Computed values

vdW-DF2 predicts that Mo(110) with adsorbed HfF4 and no other surface species or termination layer (molecular adsorption, coverage 0.89 nm⁻²) has a minimum Hf-Mo distance between adsorbate Hf and surface Mo of 2.90 Å.
r2SCAN+rVV10 predicts that HfCp2Me2 adsorbed on bare β-Mo2N(001) (molecular adsorption, coverage 0.69 nm⁻²) (remark: partly dissociated, with a bond stretched by over 18%; the surface is metastable, as it has a lower form) has a minimum Hf-Mo distance between adsorbate Hf and surface Mo of 2.88 Å, a minimum C-Mo distance between adsorbate C and surface Mo of 2.25 Å, a minimum Hf-N distance between adsorbate Hf and surface N of 2.35 Å, a minimum H-Mo distance between adsorbate H and surface Mo of 2.08 Å, a maximum adsorption-induced Hf–C bond length change of 1.797 Å and a largest change in d(C–C) from the free to the adsorbed molecule of 0.108 Å.